First-principles data

According to r²SCAN+rVV10, Pt (100) grown on AcOBr (001) (remark: this method failed a lab check: work of separation) has a work of separation of 0.689 J/m².
At the r²SCAN+rVV10 level, body-centered cubic W (110) grown on BaMg2Sb2 (0001), coincidence cell 2 shows a shortest distance across of 2.71 Å and an interface dipole of 1.78 eV.
According to r²SCAN+rVV10 with HSE06 band edges, Pmc21 ScAlN2(110) [wurtzite (10-10)] on P-421m AgYTe2(100), fit 2 has a valence offset (film less substrate) of -1.60 eV and a conduction offset (film less substrate) of 1.17 eV.
According to r²SCAN+rVV10, Im-3m Li(110) on Cm AlGa3N4(010) [wurtzite (11-20)] has a shortest distance across of 1.88 Å and an interface dipole of -0.982 eV.
At the r²SCAN+rVV10 level, Pnnm FeP2(010) on I-42d CuGaSe2(103) shows a work of separation of 1.13 J/m², a shortest distance across of 2.18 Å and an interface dipole of 0.248 eV.
According to r²SCAN+rVV10 with HSE06 band edges, the Cu3Au (111)/TeO2 (100) interface (remark: this method failed a lab check: a barrier's change between two metals on one substrate) has an electron barrier of 1.61 eV and a hole barrier of 2.52 eV.
At the r²SCAN+rVV10 level, P (010) grown on Si (100), coincidence cell 4 shows a work of separation of 0.984 J/m², a shortest distance across of 2.28 Å and an interface dipole of 0.265 eV.
According to r²SCAN with HSE06 band edges, the AuNi/a-Al2O3 interface (remark: a learned potential made the glass; doubtful) has a hole barrier of 3.52 eV.
At the HSE06 level, magnesium sulfide (No. 216) shows a theoretical band gap of 4.57 eV.
According to r²SCAN+rVV10, SrGd2O4 (100) grown on Al4C3 (0001) has a work of separation of 1.01 J/m², a shortest distance across of 1.85 Å and an interface dipole of -1.38 eV.
According to r²SCAN+rVV10, CdSnAs2 (110) grown on PbSe (110) has a work of separation of 0.901 J/m², a shortest distance across of 2.64 Å and an interface dipole of 0.434 eV.
According to r²SCAN+rVV10, RuTe2 (100) grown on tetragonal BaTiO3 (100) has a work of separation of 0.474 J/m², a shortest distance across of 2.91 Å and an interface dipole of -0.284 eV.
According to r²SCAN+rVV10, Cmcm V2B3(111) on I4/mmm Ba2ZrS4(101) has a shortest distance across of 1.91 Å and an interface dipole of 1.64 eV.
According to r²SCAN with HSE06's edges, double perovskite Sr2YSbO6 (partner: Al(001), face: (0 1 0)) has a Schottky barrier for electrons against Al(001) by r2SCAN with HSE06's edges of 1.75 eV and a Schottky barrier for holes against Al(001) by r2SCAN with HSE06's edges of 4.02 eV.
According to r²SCAN+rVV10, P4/mmm FePt(101) on R-3c IrF3(11-20) (remark: this method failed a lab check: work of separation) has a work of separation of 2.60 J/m².
At the HSE06 with spin–orbit coupling level, the Ga0.125Al0.875As/GaP0.5As0.5 heterojunction (substrate: GaAs(001)) shows an electron barrier from the first layer into the second of 0.132 eV, a hole barrier from the first layer into the second of -0.362 eV, a theoretical first layer's gap of 1.96 eV and a theoretical second layer's gap of 1.73 eV.